{"formula": "Ba2Cu2HfSe4S", "sg": "Cm", "xc": "DFT (r2SCAN)", "heat of formation [eV per atom]": -1.53}
{"formula": "Sn₃GeSe₈", "sg": "P2/m", "xc": "MS0", "remark": "doubtful: it includes the strain energy of another functional's geometry", "heat of formation [eV per atom]": -0.22}